At the r2SCAN+rVV10 level, one Xe atom in Si₄O₅N₂ in non-crystalline form (most stable site in a single supercell, center 2.58 Å from the nearest unperturbed host atom, shortest guest–host distance d(Xe–O) = 2.91 Å) (remark: not checked against measurements; a learned potential made the glass) shows a solution energy E_sol (gas-phase reference, negative = bound) of 0.57 eV and a ZPE correction to the solution energy of 0.02 eV. At the RPBE//rev-vdW-DF2 level, the reaction Ru(CH2CHCH2)2(cod)(g) + 14 NH3(g) → Ru(s) + 14 HCN(g) + 25 H2(g) (cod: 1,5-cyclooctadiene) (remark: this method missed its lab check, putting depositions too far uphill) shows an electronic contribution to the reaction energy of 27.69 eV, a reaction free energy ΔG(T = 200 °C, pi = 1 bar for each gas) of 6.26 eV, a reaction free energy ΔG(T = 300 °C, pi = 1 bar for each gas) of 3.00 eV and a reaction free energy ΔG(T = 400 °C, pi = 1 bar for each gas) of -0.33 eV. According to DFT-r2SCAN, Cl on Ru's site in Ru2Si (Pnma) (the 4c Ru site whose nearest neighbor is Si at 2.44 Å) has a relaxation volume in a 192-site supercell of 6.9 Å^3, a minimum interatomic distance between the defect atom and Ru of 2.36 angstrom, a Δr(Cl), displacement of the defect atom from the site centre of 0.63 angstrom and a QTAIM charge of the Cl defect atom of -0.57 e. According to HISS, a Si dangling bond (backed by three C) near the interface of SiO2 on the polar faces of 4H-SiC (0.8 Å into the 4H-SiC from interface 1, the Si face, (0001), of 4H-SiC against SiO2, total charge 0, reaction: Si-H → H in one of that atom's back bonds) (remark: one path at one site in one model; the same calculation in HSE06 missed its lab check) has an energy barrier from the initial state to the transition state of 3.60 eV, an Ea,rev of 0.30 eV and a reaction energy, ΔE of 3.30 eV. According to DFT-HSE06, a pair made of substitutional B on the Ga site and a Ga monovacancy in alpha-GaN (charge state 0, total spin 3/2, approximate point group C1) has a total spin-up minus spin-down population of the B atoms of -0.01 electrons, a total spin-up minus spin-down population of the Ga atoms of -0.04 electrons and a total spin-up minus spin-down population of the N atoms of 3.05 electrons. According to r2SCAN with a full core hole, an O atom (neighbours In at 2.10 Å (which has 5 O), In at 2.18 Å (5 O), In at 2.18 Å (5 O), In at 2.52 Å (6 O)) in amorphous oxide with a metal composition of In:Ga:Zn = 10:1:1 (quenched structure 3, no defects, broadening of 1 eV, energy axis shifted so the ZnO peak matches experiment) (remark: such values missed their lab check; a learned potential made the glass) has an onset energy of the oxygen K-edge NEXAFS spectrum at the 0.25 Mb level of 531.54 eV, an intensity-weighted mean energy of the O K-edge absorption (528–548 eV) of 538.36 eV, an O K-edge XANES peak energy (peak 1 of 4) of 533.2 eV, an energy of the 2nd of 4 peaks in the O K-edge XANES of 535.9 eV, an energy of the 3rd of 4 absorption maxima at the oxygen K edge of 537.4 eV and an O K-edge XAS peak position (4th of 4 peaks) of 544.6 eV. At the DFT-r2SCAN level, substitutional As on the Ta site in anosovite-type Ta₃N₅ (Wyckoff position 8f, coordinated by 6 N at 2.09 Å on average) shows a nearest-neighbour As–N distance, charge state +4 of 1.74 angstrom, a Δr(As) from the lattice site, q = +4 of 0.74 angstrom, a nearest-neighbour As–N distance, charge state 0 of 1.80 angstrom, a Δr(As) from the lattice site, q = 0 of 0.17 angstrom, a nearest-neighbour As–N distance, charge state -2 of 1.88 angstrom and a Δr(As) from the lattice site, q = -2 of 0.14 angstrom. According to DFT-r2SCAN, the O-site N dopant in low-density a-InGaZnO₄ (5.24 g/cc) (in place of an O atom that was bonded to Ga at 1.80 and 1.87 Å and Zn at 1.95 Å, Fermi level at the bottom of the conduction band, with 1/2 N₂ and 1/2 O₂ as references) (remark: a learned potential made the glass; not checked against measurements, and a related check on crystals missed; a single hole may be bound too weakly; one site in one model) has a defect formation energy E^f[X^q] for q = 0 of 4.51 eV. According to PBEsol + non-self-consistent spin-orbit coupling on rescaled r2SCAN geometries, a free-standing 0.56 nm thick (10-10) film of Pd2Si (P-62m) (7 atomic layers, both faces Pd-terminated and cut 0.34 Å above the next Si layer, 300 K, current along [0001]) (remark: not checked against measurements) has a width-normalized ballistic conductance of 3.00 G₀/nm, an area-normalized ballistic conductance of 0.417 ×10¹⁵ S/m², a per-area ballistic conductance ratio (G/A)/(G/A)_bulk of 0.879 and a ratio of electrical conductivity to that of the bulk for a common constant relaxation time of 0.526. According to r2SCAN with half a core hole, an O atom (neighbours Zn at 2.01 Å (which has 4 O), In at 2.13 Å (5 O), In at 2.15 Å (5 O), Zn at 2.16 Å (4 O); 2.31 Å from the defect) at an O vacancy (charge +2; the missing O was bonded to 2 In, 1 Ga and 1 Zn; nearest metals In at 2.3 Å, In at 2.3 Å, Zn at 2.5 Å, Ga at 2.9 Å and In at 3.3 Å) in amorphous In-Ga-Zn oxide (In:Ga:Zn = 5:1:3) (1 eV broadening, energy scale calibrated to ZnO's measured peak) (remark: not checked against measurements; a learned potential made the glass; the structure isn't a minimum in HSE06; includes a lasting rearrangement of the glass) has an absolute height of the 1st of 3 peaks in the oxygen K-edge absorption spectrum of 1.07 Mb, an O K-edge XAS intensity at the top of peak 2 of 3 (as a cross section) of 0.57 Mb and a σ_peak (O K-edge XAS, peak 3 of 3) of 0.80 Mb. According to transition-state theory on optB88-vdW//r2SCAN+rVV10, the reaction O-[C3H9Si]* + MoO2Cl2 → O-MoOCl2(O[C3H9Si])* at a full inhibitor layer of (dimethylamino)trimethylsilane (bound by SiMe3(NMe2) + H* → SiC3H9* + C2H7N; 2.5 per nm²), less one molecule per cell, on amorphous Si2N2O with 1.7 NH2, 3.4 OH and 3.4 NH per nm² (1.18 nm² cell, gas at 10 Pa) (remark: not checked against measurements; an unconfirmed saddle; its edge-sharing tetrahedra may be unusually reactive; one patch of a glass that a learned potential made; the slab has a lower form; with estimated vibrations) has a log10 of the surface reaction rate constant relative to the adsorbed state, k in s⁻¹, T = 400 °C of -3.6. According to r2SCAN+rVV10//rev-vdW-DF2, the (101) surface of HfSi (Pnma) (outer planes as cut: Si/HfSi/Hf/Hf at depths of 0.0/0.4/1.5/1.9 Å, axes: 6.9 × 3.8 × 5.2 Å) (remark: not checked against measurements) has a surface energy σ of 2.60 J m⁻². At the DFT-PBEsol level, wurtzite Al₀.₆₇Sc₀.₃₃N alloyed with B at 8.33% of the cation sites (film orientation (0001), biaxial strain -1%, one Al₂₈Sc₁₆B₄N₄₈ SQS, switching path: uniform, via layered hexagonal) (remark: not checked against measurements) shows a switching barrier Eb of 203.5 meV per formula unit and a ΔE between final and initial polarization states, E_final − E_initial, with dopants kept on their original sites of 17.4 meV per formula unit. According to one-shot HSE06 on r2SCAN+rVV10 orbitals and geometries, a free-standing (001) film of 6 cation layers cut from monoclinic (P21/c) ZrO2 (2×1 cell, bare) (remark: not checked against measurements) has a surface energy σ (mean of both faces) of 1.44 J m⁻² and a relative energy with the bulk monoclinic (P21/c) phase set to zero of 401.1 meV per cation. According to transition-state theory on optB88-vdW//r2SCAN+rVV10, the reaction O-H* + MoOF4 → O-MoOF3* + HF on Cu₂O(100) surface bearing 5.6 bridging OH groups per nm², representing the native oxide of copper (1.43 nm² supercell, gas pressure 10 Pa) (remark: r2SCAN+rVV10 missed its lab check on sticking probabilities; a lower path may exist; an electron probably moves on adsorption) has a log10 of the net rate per site in s⁻¹ at 150 °C, ignoring competing reactions of 4.0, a log10 of the net rate per site in s⁻¹ at 250 °C, ignoring competing reactions of 4.2, a log10 of the net rate per site in s⁻¹ at 350 °C, ignoring competing reactions of 4.2 and a log10 of the net rate per site in s⁻¹ at 450 °C, ignoring competing reactions of 4.1. According to scalar-relativistic MP2, the Ti + Rh system (two neutral atoms in free space) (pair energy minus the sum of the isolated-atom energies, lowest state found) (remark: not checked against measurements; less sure, as one determinant describes the pair poorly; far from CCSD(T), as second order isn't enough) has an E_int at R = 1.4 Å of 5.633 eV and an E_int at R = 1.6 Å of -3.318 eV. According to ωB97M-V//ωB97X-D3(BJ), F⁺ elimination from NbF₂Cl⁺ in vacuum to yield NbFCl (remark: not checked against measurements) has a ΔE_diss(0 K) of 14.96 eV. According to HSE06-D3(BJ)//r2SCAN+rVV10, the reaction AsH3(g) + Cl* → AsH2* + HCl(g) (exchange with a surface group; the two bonds swap partners) at a surface Ge atom next to Si on Cl-covered Si(001)-2×1 (2.36 nm² cell) (remark: not checked against measurements; includes a rearrangement after desorption) has an overall activation energy (maximum energy increase from any state to any later state, including desorption) of 0.72 eV. At the DFT-r2SCAN level, Sn on As's site at the antiphase boundary on (110) in InAs (F-43m) (after sliding sideways from the ideal structure, charge -1) shows a Bader charge on Sn at the site closest to the fault plane of -0.01 e, a d_min(Sn–X) at the site nearest the fault plane, X = any neighboring atom of 2.62 angstrom, a Bader charge of Sn far from the fault of -0.29 e and a nearest-neighbor distance of Sn far from the fault of 2.721 angstrom. At the DFT (LDA) level, a parallel bilayer of H-MoTe2 midway between AbA BcB and AbA CaC stacking (biaxial strain of +2%, stacking sequence read from the bottom up, capital letters denote anions) (remark: not checked against measurements) shows a relative stacking energy (AbA BcB set to zero) of 30.13 meV per unit cell and an interlayer separation measured between the facing planes of atoms of 3.455 angstrom. At the scalar-relativistic MP2 level, the Ne + Ge system (two neutral atoms in free space) (pair energy minus the sum of the isolated-atom energies, lowest state found) (remark: not checked against measurements) shows an E_int at R = 0.15 Å of 10680.4 eV, an E_int at R = 0.2 Å of 6136.2 eV, an E_int at R = 0.25 Å of 3933.3 eV, an E_int at R = 0.3 Å of 2587.2 eV, an E_int at R = 0.35 Å of 1749.3 eV and an E_int at R = 0.4 Å of 1220.9 eV. According to DFT-r2SCAN, a Ga dangling bond (backed by two As and one O) near the interface of Al2O3 on cation-terminated In0.5Ga0.5As(001) (0.5 Å into the In0.5Ga0.5As from interface 1, the upper cation-terminated (001) face of In0.5Ga0.5As against Al2O3, total charge +1, reaction: Ga-H → bare Ga + H in a nearby bond) (remark: one path at one site in one model; the bonds that change differ from those named; a higher saddle may be missing; only H's modes are counted; not checked against measurements) has a zero-point energy of the transition state minus that of the reactant state, with hydrogen of -0.038 eV, a zero-point vibrational energy (ZPVE) correction to the forward barrier height, deuterium case of -0.027 eV, a zero-point vibrational energy correction to the reverse activation barrier, ordinary hydrogen (¹H) of -0.045 eV, a ΔZPE of the reverse barrier with deuterium of -0.032 eV, a ZPE(final state) − ZPE(initial state), H isotope of 0.008 eV and a ZPE correction to the reaction energy (D) of 0.006 eV. At the r2SCAN-D4//ωB97X-D3(BJ) level, the gas-phase dissociative ionization e⁻ + Mg(NMe2)(OH) → Mg(OH) + NMe2⁺ + 2 e⁻ (remark: not checked against measurements; a ground state's spin is unsure; the ion is taken intact, though it has a lower isomer) shows a thermodynamic energy threshold E_thr at 0 K of 11.15 eV. At the B2GP-PLYP-D3(BJ)//ωB97X-D3(BJ) level, the gas-phase dissociative ionization e⁻ + MoCp(allyl) → MoCp + allyl⁺ + 2 e⁻ (remark: not checked against measurements; a ground state's spin is unsure) shows a thermodynamic energy threshold E_thr at 0 K of 11.89 eV. According to HSE06 ΔSCF on r2SCAN+rVV10 geometries, a surface O atom (bonded to Si, and to Zr of the adsorbate; 0.3 Å below the adsorbate-free surface's top heavy atom) beside the adsorbed product of the step O-ZrCl3* + NH3 → O-ZrCl2(NH2)* + HCl (earlier: ZrCl4 binds at O-H and loses Cl as HCl) on low-cristobalite SiO₂ (101) facet terminated by single silanols at 4.9/nm² (θ = 0.61 nm⁻²) (remark: its lab check passed, but had no case like this; the product may have lower forms) has a binding energy Eb of the oxygen 1s level with respect to the vacuum level of the surface without adsorbates (calibrated to one measured line) of 537.10 eV and a XPS chemical shift of O 1s from the substrate component of -0.85 eV. According to HSE06 on r2SCAN geometries, an O atom (neighbours Ga at 1.78 Å (which has 4 O), In at 2.06 Å (5 O); 2.62 Å from the defect) at interstitial H (charge -1; as H on metal; nearest metals In at 1.8 Å, In at 1.9 Å, Ga at 2.7 Å, Ga at 3.2 Å and In at 3.4 Å) in amorphous oxide with a metal composition of In:Ga:Zn = 2:2:1 (remark: such values missed their lab check; a learned potential made the glass; usually not the lowest form at this charge) has a nuclear quadrupole coupling constant C_Q of ¹⁷O of 4.79 MHz and a quadrupolar asymmetry parameter ηQ of 0.62. At the HSE06 on r2SCAN geometries level, 1.5×10²¹ cm⁻³ Sb-doped Si₃Ge (P-4m2 host, Si-site dopant fraction 4.17%) (ordered alloy, periodic array of neutral dopants, site beside 2 Si and 2 Ge, at the undoped r2SCAN lattice, site symmetry mm2, no spin-orbit coupling) (remark: not checked against measurements; another form is close in energy, and other methods may prefer it) shows a doping-induced valence band edge shift (aligned at the host cores) of -0.074 eV, a Bloch character retained by the valence band edge of 98 %, a Sb character at the top of the valence band of 6.1 %, a CBM shift upon doping, with host-core alignment of -0.143 eV, a spectral weight retained by the conduction band edge of 98 % and a Sb character of the CBM of 5.2 %. According to ωB97X-D3(BJ), gaseous RuH2 (name: ruthenium dihydride) has a zero-point vibrational energy of 0.303 eV. At the DFT-r2SCAN level, the tetragonal (P42/nmc) phase of HfO₂ doped with Gd on 6.25% of cation sites, with 1.56% of the O sites vacant for charge compensation (epitaxially strained to the (001) plane of the polar phase at +3% biaxial strain, in its own lowest-energy orientation, single Hf₃₀Gd₂O₆₃ SQS) (remark: not checked against measurements; the tetragonal cell is distorted, and is tetragonal only on average) shows a shortest pseudocubic lattice parameter of 5.078 angstrom, an intermediate pseudocubic lattice parameter of 5.201 angstrom and a largest pseudocubic lattice parameter of 5.425 angstrom. According to ωB97X-D3(BJ), gaseous InCl(NH2)2⁺ (doublet, cation of: diamidochloroindium) has a lowest Hirshfeld spin population (Nα − Nβ) of one amido ligand of 0.01 and a maximum spin population on an individual amido ligand from Hirshfeld analysis of 0.96. According to DLPNO-CCSD(T)/CBS//B3LYP-D4 plus ωB97M-V/SMD solvation with no outer waters, [Ga(H₂O)₆]³⁺(aq) + C₃H₅O₃⁻(aq) ⇌ [Ga(C₃H₅O₃)(H₂O)₄]²⁺(aq) + 2 H₂O (ligand, in any protonation state: L-lactate) (remark: the same calculation in ωB97M-V/SMD missed its lab check; the method's mean absolute error on like measurements is 9.5 log units) has a binding constant expressed as log10 K at 25 °C of 14.9. According to HISS, interstitial H near the interface of amorphous HfO2 on amorphous In2O3 (1.7 Å into the amorphous In2O3 from interface 2, bonded to 1 O at charge +1, bonded to 2 In at charge -1) (remark: one site in one model; one charge is only metastable; the same calculation in HSE06 missed its lab check) has a thermodynamic transition level ε(+1/-1) relative to the valence band maximum of amorphous In₂O₃ of 4.41 eV.